Compound, Symmetry, System, Method, Remark, ²⁹Si A-tensor principal component of least magnitude [MHz], Middle principal silicon-29 HFC value by magnitude [MHz], ²⁹Si HF tensor principal value A_ii (largest in magnitude) [MHz]
4H-SiC, P63mc, "C on Si's site next to S on C's site, 4H polytype, charge +1, spin 1/2, on the hexagonal site of C and the quasi-cubic site of Si, about Cs symmetry, nucleus: Si with 4 C at 1.87 to 1.90 Å, 2.63 Å from the atom with the most spin", HSE06 hybrid DFT, the isotropic part lacks core polarization, -32.9, -33.9, -39.9
silicon-I, -, "pair made of Au at a substitutional site and a Na interstitial (Au_Si–Naᵢ), charge +1, spin 1/2, about Cs symmetry, nucleus: Si with 3 Si at 2.33 to 2.36 Å and 1 Au at 2.42 Å, with the most spin, mean of 2 alike", HSE06 hybrid DFT, the ground state is unsure; the isotropic part lacks core polarization, -33.3, -34.9, -105